DFT results

With HISS+SOC, we obtain for YScC (P2/m, no. 10) a lowest q = 0 optical phonon frequency ν_opt (minus sign if imaginary) of 123.0 cm⁻¹.
With PET-MAD-S 1.6 (machine-learned potential), we obtain for Zr3RhIn3Ge2 (P-62m) an E_f of -0.54 eV per atom.
Calculations on B3AlP3As (Amm2) (at 3 GPa) with DFT-r2SCAN yield a length of lattice vector a of 3.364 Å, a b of 6.878 Å, a c-axis lattice parameter of 9.741 Å, a density of 3.349 g/cm3, an avg. NN distance r_NN of 2.055 Å and a distance from arsenic to the closest atom in its first coordination shell of 2.028 Å.
Calculations on KNaTa2O6 (Fm-3m, no. 225) with DFT-PBEsol yield a shear modulus (VRH average) of 123.5 GPa, an isotropic Young's modulus in the Voigt–Reuss–Hill (VRH) scheme of 308.7 GPa, an elastic stiffness c11 of 464.8 GPa, an elastic stiffness c12 of 76.14 GPa and an elastic stiffness c44 of 90.43 GPa.